Calculated properties

Crystal; Symmetry; System; Functional; Remark; Result
H at the asymmetric 82° grain boundary (-1 3 -2)/(-1 0 1) in C54 TiSi2; -; lowest arrangement found, 4.97 solute atoms per nm², with a the shortest axis and c the longest; RPBE; not checked against measurements; mean E_seg per solute atom (vs. most stable site in bulk TiSi₂, negative = bound) -0.35 eV
a bilayer of WSSe (S-W-Se from the bottom) on MoSSe (Se-Mo-S from the bottom) with its upper layer shifted 1/6 of the cell's long diagonal from AbA AcA stacking; -; sites lettered from the bottom, anions in capitals, strained to a common lattice, AbA BaB is at 1/3; r²SCAN+rVV10; not checked against measurements; "total energy referenced to the AbA BaB-stacked structure 44.25 meV per unit cell; d_int (distance between the layers' facing atomic planes) 3.435 Å; electrostatic potential of the top vacuum region relative to the bottom one -1.0 mV"
clean Al-adatom AlN(0001)-(2×2) surface; -; reaction GaCl(g) → GaCl* (adsorption of a growth species), in-plane supercell area 1.00 nm²; RPBE//r²SCAN+rVV10; "not checked against measurements; includes a rearrangement of the surface"; E_ad (< 0 for a bound adsorbate) -1.64 eV
non-crystalline In-Zn oxide of metal composition In:Zn = 2:1; -; "In atom (bonded to 5 O; 3.99 Å from the defect) at interstitial H (charge -1; as a hydroxyl; nearest metals Zn at 2.2 Å, In at 2.6 Å, Zn at 2.9 Å, In at 3.1 Å and In at 3.1 Å)"; r2SCAN; "not checked against measurements; a learned potential made the glass; the structure isn't a minimum in HSE06; it may ionize in a larger cell; metals trap two of the electrons, and in HSE06 such forms are almost never as stable as charge +1; includes a lasting rearrangement of the glass; without the cell's charged background, about 0.2 eV higher per unit of positive charge; with the core hole its sign may differ"; "initial-state In 1s core-level shift (CLS) from the mean In binding energy in the defect-free film 0.01 eV; initial-state ΔBE(In 1s) vs. the same atom without the defect -0.20 eV"
TiCl₃⁻ formation by electron attachment to gas-phase TiCl₃I with loss of a neutral iodine atom; -; -; CCSD(T)//ωB97X-D3(BJ); "not checked against measurements; some of this molecule's thresholds have a large triples correction"; thermodynamic threshold (T = 0 K) 0.53 eV
non-crystalline TiO₂ with 4.1 surface OH groups per square nanometer; -; (1-ethyl-1,4-cyclohexadiene)(ethylbenzene)ruthenium adsorbed, in-plane cell area 1.46 nm²; rev-vdW-DF2//r²SCAN+rVV10; "not checked against measurements; crowded by its periodic images; one patch of a glass that a learned potential made"; E_ads of the molecule (negative = bound) -1.23 eV
an SnS-type monolayer of GeSe; -; in a form with the polar displacement turned along the zigzag axis, on the polar form's lattice; r2SCAN; "not checked against measurements; the gap closes away from the polar form, so it's sensitive to the k-mesh"; energy referenced to the polar state 710.75 meV per 4-atom cell
diamond cubic Si; -; S_Si-N_Si, charge state 0, C_3v symmetry; HSE06 at r²SCAN's lattice; -; "average distance between the defect N and its 3 neighbouring Si atoms in a supercell of 64 lattice sites sampled at a single k-point 1.829 Å; average distance between the defect S and its 3 neighbouring Si atoms in a supercell of 64 lattice sites sampled at a single k-point 2.312 Å"
low-density non-crystalline InGaZnO₄ (mass density 5.24 g/cm³); -; "O atom (neighbours Ga at 1.93 Å (which has 4 O), In at 2.20 Å (5 O), In at 2.26 Å (5 O), In at 2.28 Å (5 O); 2.64 Å from the defect) at an O vacancy holding one H (charge -1; as H on metal; the missing O was bonded to 2 In and 1 Ga; nearest metals Ga at 1.8 Å, In at 2.2 Å, In at 2.5 Å, Ga at 3.2 Å and In at 3.5 Å)"; HSE06 ΔSCF on r²SCAN geometries; "not checked against measurements; a learned potential made the glass; metals trap two of the electrons, and in HSE06 such forms are almost never as stable as charge +1; includes a lasting rearrangement of the glass; without the cell's charged background, about 0.2 eV higher per unit of positive charge"; E_B(O 1s) − ⟨E_B(O 1s, defect-free film)⟩ 0.47 eV
excess Ru atom in non-crystalline Si₃N₄; -; midgap Fermi level; HSE06 on r²SCAN geometries; "not checked against measurements; a learned potential made the glass; the guest binds to a flaw of the glass in some cells"; charge state with the lowest formation energy 0.00 e
α-Al₂O₃; R-3c; As_Al defect, charge -3, spin 1/2, about C1 symmetry, nucleus: As with 2 O at 1.99 to 2.01 Å, part of the defect and with the most spin; HSE06; "this charge is never the stable one; the isotropic part lacks core polarization; in a test radical the isotropic part was over 25% off the all-electron value"; "⁷⁵As isotropic hyperfine coupling constant a_iso -122 MHz; ⁷⁵As anisotropic hyperfine constant b (A∥ = a + 2b) 245 MHz"
NH₂* + O* → NH* + OH* step on the (100) surface of CoSi with mixed Co/Si termination; -; -; RPBE//rev-vdW-DF2; -; activation energy E_a (reference: reactants adsorbed separately) 1.13 eV